First-principles data

With r²SCAN+U, we obtain for tetragonal MoO2 a stiffness matrix element C11 of 295 GPa, a stiffness matrix element C12 of 221 GPa, a stiffness matrix element C13 of 180 GPa, a stiffness matrix element C33 of 481 GPa, a stiffness matrix element C44 of 96.5 GPa and a stiffness matrix element C66 of 226 GPa. Calculations on Au2PtSn3 (space group R-3c, rhombohedral) with r²SCAN yield an average Pt Bader charge of -0.92 e, an average Au Bader charge of -0.70 e and an average Sn Bader charge of 0.77 e. With r²SCAN, we obtain for Mn2TiS4 (space group C2/m) a Ti quadrupolar coupling constant CQ (absolute value) of 17.0 MHz and a highest NQR transition frequency for Ti of 3.62 MHz. With r²SCAN, we obtain for Hf4As3P (space group P-3m1) (remark: metallic, and in good metals electrons carry most of the heat) a Pugh's ductility index (B/G) of 1.76, a longitudinal elastic wave velocity (vl) of 4.84 km/s, a transverse elastic wave velocity vt of 2.75 km/s, a mean sound velocity vm of 3.06 km/s, a Debye temperature θD of 340 K and a minimum lattice thermal conductivity κ_min of 0.80 W m-1 K-1. Calculations on ordered Sc2CuGa0.5Al0.5 (space group R-3m, rhombohedral) with r²SCAN yield an optical reflectivity R at 450 nm of 42 %, an optical reflectivity R at 550 nm of 48 %, an optical reflectivity R at 633 nm of 49 % and an optical reflectivity R at 650 nm of 50 %. With HSE, we obtain for LiAgIn2S4 (space group I-4) a theoretical bandgap of 2.37 eV. With r²SCAN, we obtain for RhIrGaAl (space group P4mm) an average Bader volume per Rh atom of 18.4 Å3, an average Bader volume per Ir atom of 20.7 Å3, an average Bader volume per Ga atom of 10.2 Å3 and an average Bader volume per Al atom of 4.5 Å3. Calculations on Ca2AcSnN (space group P4/mmm) with r²SCAN+rVV10 yield a tin 5p occupation number per atom of 3.6, an occupied Sn 5p band center relative to the Fermi level of -1.51 eV, a nitrogen 2p occupation number per atom of 4.4 and an occupied N 2p band center relative to the Fermi level of -2.45 eV. Calculations on K3CeBi3Se8 (space group R-3m) with r²SCAN+rVV10 yield a volume per atom of 31.7 Å³ per atom. Calculations on Br3NW (space group P-1, triclinic) with r²SCAN+rVV10 yield a dNN(W–N) of 1.72 angstrom and a dNN(W–Br) of 2.44 angstrom. With r²SCAN, we obtain for ordered SrPd2Sn1.5Ge0.5 (space group P-4m2, tetragonal) a palladium 4d occupation number per atom of 9.4, an occupied Pd 4d band center relative to the Fermi level of -3.30 eV, a tin 5s occupation number per atom of 1.5, an occupied Sn 5s band center relative to the Fermi level of -7.52 eV, a tin 5p occupation number per atom of 2.9 and an occupied Sn 5p band center relative to the Fermi level of -2.74 eV. With r²SCAN, we obtain for NbFeRuZn (space group I-4m2) a formation energy per atom of -0.11 eV/atom. Calculations on Ca3In2Ge3 (space group Cmcm) with r²SCAN yield a real part of the dielectric constant at a wavelength of 633 nm of 13 and an imaginary relative permittivity (2nk) at 633 nm of 25. With r²SCAN+rVV10, we obtain for CoRh2Te6 (space group C2/m, monoclinic) an electronic density of states N(EF) with SO coupling of 0.50 per eV per atom. Calculations on Mg2AlSn (space group I4/mmm) with r²SCAN yield a reflectance trough wavelength of 740 nm and a dip reflectance of 67 %. Calculations on CaO12Sn4Zn3 (space group Im-3, cubic) with r²SCAN+SOC yield a valence-band spin-orbit splitting ΔSO of 0.002 eV, a valence-band spin splitting of 0.00 meV, a linear-in-k valence-band spin-splitting parameter of 0.00 eV Å, a SOC-induced conduction-band spin splitting of 0.00 meV and a k-linear conduction-band spin-splitting coefficient of 0.00 eV Å. Calculations on MoSn4Ti (space group I4/mcm, tetragonal) with r²SCAN yield a color coordinate L* of 75, a CIELAB a* (+ red, − green) of 2, a CIELAB b* of 1 and a metric chroma C*ab of 2. With r²SCAN+SOC, we obtain for SrCeBr6 (space group C2/m) a valence-band spin splitting of 0.00 meV, a linear-in-k valence-band spin-splitting parameter of 0.00 eV Å, a SOC-induced conduction-band spin splitting of 0.00 meV and a k-linear conduction-band spin-splitting coefficient of 0.00 eV Å. Calculations on Ba2BiO6Sr (space group R-3, rhombohedral) with r²SCAN yield a barium 5p occupation number per atom of 5.9, an occupied Ba 5p band center relative to the Fermi level of -10.48 eV, a bismuth 6s occupation number per atom of 0.9, an occupied Bi 6s band center relative to the Fermi level of -7.74 eV, a bismuth 6p occupation number per atom of 1.1 and an occupied Bi 6p band center relative to the Fermi level of -3.17 eV. With r²SCAN, we obtain for Sc3Ni2Ru (space group P4/mmm) a bulk elastic modulus of 126 GPa. Calculations on Pt2RhY (space group P4/mmm, tetragonal) with r²SCAN yield a density of electronic states at εF of 0.94 per eV per atom. With r²SCAN, we obtain for Cd2NpO6Pd (space group C2/m, monoclinic) an E_hull of 29 meV per atom, a cohesive energy of the solid of 4.59 eV/atom, a mass per unit volume of 7.96 g cm⁻³ and a ΔHf (incl. SOC) of -1.854 eV/atom. Calculations on Ca11AlSb9 (space group Iba2) with r²SCAN+rVV10 yield a theoretical lowest direct energy gap with spin–orbit effects of 1.23 eV. Calculations on Au3Pd4 (space group Immm, orthorhombic) with r²SCAN yield an electronic density of states N(EF) with SO coupling of 0.86 per eV per atom.